ZnMg₅O₆ (Cmmm, No. 65), neutral vacancy on the magnesium sublattice (VMg) (site 2 of 3), supercell size: 24 atoms | r²SCAN (remark: doubtful: the moment doesn't fit the electron count, so bands are partly filled on this k-mesh) | computed largest gap near EF 3.931 eV | computed energy separation between the highest filled and lowest empty states 0.000 eV
InScN₂ (P-3m1, No. 164), neutral vacancy on the scandium sublattice (VSc) (site 1 of 2), supercell size: 36 atoms | HSE (remark: doubtful) | net spin magnetic moment per cell 1 μ_B
InAlSc₄N₆ (C2/m, No. 12), neutral vacancy on the nitrogen sublattice (VN) (site 1 of 2), supercell size: 48 atoms | r²SCAN | mean outward displacement of first-shell atoms from the defect site 0.069 Å | max. displacement of host atoms 0.245 Å
CdMgSe₂ (P3m1, No. 156), substitutional antimony on the selenium site (SbSe) (next to 3 Cd and 1 Mg), 1/18 substitution | LDA (remark: doubtful: the moment doesn't fit the electron count, so bands are partly filled on this k-mesh) | net spin magnetic moment per cell 0.753 μ_B | largest local magnetic moment (spin contribution) 0.312 μ_B
Si₁₂CN₁₅ (P3, No. 143) | LDA | largest local magnetic moment (spin contribution) 0.520 μ_B
Sb₄S₃Se₃ (Pm, No. 6), neutral vacancy on the antimony sublattice (VSb) (next to 3 S and 3 Se), supercell size: 40 atoms | rev-vdW-DF2 | computed energy separation between the highest filled and lowest empty states 0.000 eV
CrCsS₂ (R-3m, No. 166), substitutional antimony on the sulfur site (SbS), 1/14 substitution | r²SCAN | largest local magnetic moment (spin contribution) 2.898 μ_B
Cs2PtC2 (P-3m1), (11-20) surface, 8.6 Å film | HSE06@PBE | computed smallest valence-to-conduction band gap at the same k-point 1.620 eV
SnSSe (P3m1, No. 156), free-standing 2D crystal, 5-layer slab | PBE+D3(BJ) | mean nearest-neighbor separation 2.638 Å | thickness t measured between outermost atomic centres 26.77 Å | mean interlayer d-spacing 5.924 Å
L12 NiFe₃ | GGA-PBE | magnetic moment per atom 1.6 μB per atom
defect stannite zinc indium selenide(101) surface, 5.2-Å-thick slab | PBE+D3 | ionization potential (IP) 6.3 eV
HfTiMoN3 (Pm) | rSCAN (remark: doubtful: it includes the strain energy of another functional's geometry) | formation energy from the elements -1.5 eV atom⁻¹
Tl₂Cs₂Cl₃F₃ (R3m, No. 160) | GGA-PBE | a-axis lattice constant 7.453 Å | c-axis length 18.12 Å | crystallographic density Dx 4.789 g/cc | mean nearest-neighbor separation 2.610 Å | average distance between Tl and its 3 nearest neighbours 2.452 Å
wurtzite SiGe (P6₃mc, No. 186), substitutional phosphorus on the germanium site (PGe), 1/24 substitution | MS2 | computed largest gap near EF 0.737 eV | computed energy separation between the highest filled and lowest empty states 0.000 eV [lab value: Si0.5Ge0.5 (alloy, amorphous): optical gap 1.43 eV (film, hydrogenated a-Si,Ge:H, about 50 at.% Ge, magnetron sputtered, Tauc plot)]
Ge₃Si₃N₈ (C2, No. 5), substitutional carbon on the nitrogen site (CN) (site 2 of 4), 1/16 substitution | LAK (remark: doubtful: it includes the strain energy of another functional's geometry) | substitution energy 2.7 eV
HfMnO₃ (R3c, No. 161), substitutional copper on the manganese site (CuMn), 1/8 substitution | GGA-PBE | a-axis lattice constant 5.358 Å | c-axis length 14.53 Å | average of the 6 shortest interatomic distances from the doping site 2.505 Å | relative change in volume per atom -0.538 %
MgGeFe₄O₈ (F-43m, No. 216), neutral vacancy on the iron sublattice (VFe), supercell size: 28 atoms | GGA-PBEsol | density of states within about 0.4 eV of the Fermi energy 0.488 states/eV per atom | spin polarization around the Fermi energy -58.53 % | net spin magnetic moment per cell 28.01 μ_B | largest local magnetic moment (spin contribution) 3.609 μ_B
AlIn₂AsSb₂(11-20) surface (P3m1, No. 156), 4.5-Å-thick slab | GGA-PBE | conduction band minimum below the vacuum level 3.7 eV
Ge₃Sn(11-20) surface (P3m1, No. 156), H-capped slab of thickness 6.2 Å | r²SCAN | ionization potential (IP) 5.1 eV
Zn₃MgF₈ (Immm, No. 71) | vdW-DF-cx (remark: doubtful) | reciprocal of the direction-averaged inverse hole effective mass 2.377 mₑ
WMoGe2Si2 (C2/m), (100) surface, 8.1 Å film | BLYP | work function φ 4.0 eV
Al₃CuPt(11-20) surface (P3m1, No. 156), 4.2-Å-thick slab | LDA | density of states within about 0.2 eV of the Fermi energy 0.404 states/eV per atom
SiO₂ (silicon dioxide) (I-4, No. 82), (110) slab, 18.8-Å-thick slab | GGA-PBE | conduction band minimum below the vacuum level 4.3 eV [lab value: SiO2 (amorphous): electron affinity 0.9 eV (298 K)]
AlScIn₂As₄(11-20) surface (P3m1, No. 156), 10.6-Å-thick slab | GGA-PBEsol | conduction band minimum below the vacuum level 3.9 eV
Ga2AsSb (P3m1), neutral Sb-on-Ga antisite (next to 1 As and 3 Sb), 36-atom cell, from the pure elements | r²SCAN | formation energy 2.2 eV
TiO, (10-11) film, about 7 Å thick, with Se for the outermost O | HSE03 (remark: doubtful: this k-mesh is coarse for a metal) | work function φ 4.4 eV
4H-silicon carbide(10-10) surface, H-capped slab of thickness 8.0 Å | HSE | conduction band minimum below the vacuum level 1.9 eV
Nb₂TaSi₆ (C222, No. 21) | BLYP (remark: doubtful: it includes the strain energy of another functional's geometry) | formation energy from the elements -0.2 eV atom⁻¹
Ga₄Te₃Se (P3m1, No. 156), substitutional phosphorus on the tellurium site (PTe) (site 2 of 3), 1/12 substitution | PBE+D3(BJ) (remark: doubtful: the moment doesn't fit the electron count, so bands are partly filled on this k-mesh) | net spin magnetic moment per cell 0.552 μ_B | largest local magnetic moment (spin contribution) 0.030 μ_B
SnTi₂SiO₈ (I-4m2, No. 119) | r²SCAN | atomic volume 11 Å³ per atom
layered LCO(11-20) surface, 5.6-Å-thick slab | optB86b-vdW (remark: doubtful: it includes the strain energy of another functional's geometry) | surface energy γ 2.5 J/m²
TiGe₂O₆(001) surface (C2, No. 5), 5.8-Å-thick slab | MACE-MPA-0 (machine-learned potential) | surface energy γ 1.3 J/m²